{"compound": "Hg3S2Se", "space_group": "P-3m1, no. 164", "method": "PBEsol", "volume per atom [A^3/atom]": 21}
{"compound": "AgBiCl4", "system": "atomically thin sheet, +4% uniaxial strain along a shortest lattice vector", "method": "LDA", "remark": "doubtful", "hole eff. mass (directional harmonic avg.) [mₑ]": 1.292}
{"compound": "ordered Na0.5Li0.5NbO3", "space_group": "R3, no. 146", "system": "+1.5% biaxial strain in the (0001) plane", "method": "PW91", "calculated lowest direct band-gap energy E_dir [eV]": 3.102}
{"compound": "ordered W0.5Mo0.5Te2", "system": "atomically thin sheet, +1.6% biaxial strain in its plane", "method": "PW91", "hole eff. mass (directional harmonic avg.) [mₑ]": 0.504, "ΔE vs. the undeformed cell [meV atom⁻¹]": 5.461, "mean in-plane stress (σxx + σyy)/2 (negative in compression) [N/m]": 1.564}